When Li3BiSe3 (space group #161) is calculated with r2SCAN+rVV10, the V/N is 22.5 A^3/atom.

We ran r2SCAN+rVV10 on K4AgSnBi2 (space group Pma2) and found that its plasma frequency ratio (largest/intermediate) is 3.0.